First-principles data

r²SCAN run on VNi14Si in P4/mmm finished: electrons per atom (filled shells, V 3d) = 3.9, band centre from the Fermi level (filled shells, V 3d) = -2.76 eV, electrons per atom (filled shells, Ni 3d) = 8.8, band centre from the Fermi level (filled shells, Ni 3d) = -2.30 eV, electrons per atom (filled shells, Si 3p) = 3.2, band centre from the Fermi level (filled shells, Si 3p) = -5.21 eV